First-principles data

compound; space group; functional; result
Ti-Mn-Ga compound Ti₃Mn₂Ga₆; Pmmn; r2SCAN meta-GGA; "Mn-site Vzz 4.17 ×10²¹ V/m²; Mn-site field-gradient asymmetry parameter 0.04; unsigned quadrupole coupling constant (QCC) of Mn 33.3 MHz; Mn NQR frequency ν_NQR (highest line) 9.98 MHz"
Ca3Be6(B3O10)(BO3)2F; P63/m; r2SCAN meta-GGA; "Ca-site Vzz -2.56 ×10²¹ V/m²; Ca-site field-gradient asymmetry parameter 0.06; unsigned quadrupole coupling constant (QCC) of Ca 2.52 MHz; Ca NQR frequency ν_NQR (highest line) 0.540 MHz; Be-site Vzz 0.22 ×10²¹ V/m²; Be-site field-gradient asymmetry parameter 0.40"
InPaSe3; Cmcm; r2SCAN+rVV10; "In-site Vzz 3.97 ×10²¹ V/m²; In-site field-gradient asymmetry parameter 0.75; unsigned quadrupole coupling constant (QCC) of In 74.2 MHz; In NQR frequency ν_NQR (highest line) 11.8 MHz; Pa-site Vzz -20.2 ×10²¹ V/m²; Pa-site field-gradient asymmetry parameter 0.55"
lanthanum yttrium telluride La₄YTe₅; I4/m; r2SCAN+rVV10; "La-site Vzz 1.23 ×10²¹ V/m²; La-site field-gradient asymmetry parameter 0.85; unsigned quadrupole coupling constant (QCC) of La 6.14 MHz; La NQR frequency ν_NQR (highest line) 1.21 MHz; Y-site Vzz 3.33 ×10²¹ V/m²; Y-site field-gradient asymmetry parameter 0.00"